First-principles data

| Crystal | Symmetry | Functional | Average DOS within approximately ±0.4 eV of the Fermi level [states/eV per atom] |
|---|---|---|---|
| Sn<sub>6</sub>As<sub>3</sub>I<sub>2</sub>Cl | C2/m, no. 12 | DFT (PBEsol) | 0.155 |